We ran GGA-PBE on double perovskite Ba2YTaO6 [Fm-3m] (remark: doubtful: it includes the strain energy of another functional's geometry) and found that its E_f is -3.23 eV/atom.
When Ni1 Pd2 Pt1 Si4 [Pm] is calculated with GGA-PBEsol, the E_f is -0.63 eV/atom.
We ran PET-OMat-S (machine-learned potential) on ordered Si0.5Ge2.5N4 [Pm] and found that its E_f is -0.27 eV/atom.
We ran GGA-PBEsol on ordered Hf0.125Zr0.875N [C2/m] (remark: doubtful: it includes the strain energy of another functional's geometry) and found that its E_f is -1.97 eV/atom.
We ran GGA-PBE on ordered In0.5Ga0.5P0.5Sb0.5 [P3m1] (remark: doubtful: it includes the strain energy of another functional's geometry) and found that its E_f is -0.06 eV/atom.
We ran GGA-PBE on Ga4AlIn3Sb8 [R3m] (remark: doubtful: it includes the strain energy of another functional's geometry) and found that its E_f is -0.10 eV/atom.
When MgCd4HgSe6 [Cm] is calculated with GGA-PBEsol, the E_f is -0.60 eV/atom.
When ordered Na0.5Li0.5LaTi2O6 [I4/mmm] is calculated with vdW-DF2 (remark: doubtful: it includes the strain energy of another functional's geometry), the E_f is -3.35 eV/atom.
When Bi1 Sb1 Te3 [C2/m] is calculated with MACE-MPA-0 (machine-learned potential), the E_f is -0.05 eV/atom.
We ran GGA-PBEsol on C1 In2 N1 Sc6 [Fm-3m] and found that its E_f is -1.06 eV/atom.
When Ca2ZnCdO4 [P-42m] is calculated with MACE-MPA-0 (machine-learned potential), the E_f is -2.13 eV/atom.
When Cl6 Li2 Re1 [R-3] is calculated with LDA (remark: doubtful: it includes the strain energy of another functional's geometry), the E_f is -1.46 eV/atom.
We ran PBE+D3(BJ) on ordered Zn0.5Cd0.5Ge0.5Si0.5O3 [R3] (remark: doubtful: it includes the strain energy of another functional's geometry) and found that its E_f is -1.83 eV/atom.
When tetragonal CsO2 [I4/mmm] is calculated with GGA-PBE, the E_f is -0.79 eV/atom. When it is measured, the formation enthalpy is -286.2 kJ/mol (single crystal, 298 K).
When Au2 In1 Sb1 [P21/m] is calculated with PET-MAD-S 1.6 (machine-learned potential), the E_f is -0.09 eV/atom.
We ran GGA-PBE on Cd1 Co1 Fe1 O24 P6 Sb2 [R3] and found that its E_f is -1.82 eV/atom.
We ran SevenNet-l3i5 (machine-learned potential) on Au5CuSn6 [R-3] and found that its E_f is -0.16 eV/atom.
When Hf1 N4 Si2 [R3m] is calculated with GGA-PBE (remark: doubtful: it includes the strain energy of another functional's geometry), the E_f is -1.08 eV/atom.
When C6 Nb1 Ta2 V3 [P-6] is calculated with PET-OMAD-S (machine-learned potential), the E_f is -0.07 eV/atom.
We ran GGA-PBEsol on ordered AlSb0.5As0.25P0.25 [P-42m] (remark: doubtful: it includes the strain energy of another functional's geometry) and found that its E_f is -0.26 eV/atom.
We ran SCAN on Ge1 Na2 O4 Zn1 [C2221] (remark: doubtful: it includes the strain energy of another functional's geometry) and found that its E_f is -1.90 eV/atom.
We ran SevenNet-l3i5 (machine-learned potential) on Mo4 Sc1 Ta1 [F-43m] and found that its E_f is -0.11 eV/atom.
We ran GGA-PBE on Al5 Ga1 P6 [Pmm2] and found that its E_f is -0.59 eV/atom.
We ran MACE-MPA-0+D3(BJ) (machine-learned potential) on orthorhombic Sr2Ge [Pnma] and found that its E_f is -0.58 eV/atom.
When GeSiO4 [C2221] is calculated with LDA (remark: doubtful: it includes the strain energy of another functional's geometry), the E_f is -2.51 eV/atom.
We ran revPBE on Hf2ZrN4 [Fd-3m] and found that its E_f is -1.71 eV/atom.
When Al3 Ni1 [R-3m] is calculated with GGA-PBEsol, the E_f is -0.23 eV/atom. Experimentally, Al3 Ni1 (ε, Pnma) has a formation enthalpy of -150.7 kJ/mol.
When Hf2 N2 Zr1 [P2/m] is calculated with PW91 (remark: doubtful: it includes the strain energy of another functional's geometry), the E_f is -1.48 eV/atom.
When Ga2 Ni3 Sb2 [C2/m] is calculated with GGA-PBE, the E_f is -0.24 eV/atom.
When ordered InP0.5As0.5 [P3m1] is calculated with PET-OMat-S (machine-learned potential), the E_f is -0.22 eV/atom.
When half-Heusler ScNiSb is calculated with r²SCAN (remark: doubtful: it includes the strain energy of another functional's geometry), the E_f is -0.99 eV/atom.
When ordered W0.5Mo0.5Te2 [Pmn21] is calculated with r2SCAN+rVV10, the E_f is -0.20 eV/atom.